DFT results

Q: What does HSE06@PBE give for CsSi (I4<sub>1</sub>/acd) (+2.25% equibiaxial strain in (100))?
A: The calculated smallest direct gap is 1.681 eV.